Si(100)-(2×1), with one OH and one H on each dimer, and every OH on the same side of the row, after 3.4 exchanges per nm² of OH for Cl, one impact of a neutral 25 eV Ar atom, normal incidence aimed 1.39 Å from Cl and 1.74 Å from Si, these being 1.9 Å above and 0.1 Å below the top respectively, slab at 0 K by DFT (r2SCAN) (remark: not checked against measurements; a longer run might end differently; one trajectory, not a mean) → lasting change in total energy on going from the undisturbed target and free incident particle to the relaxed target plus any departed particles at rest 2.40 eV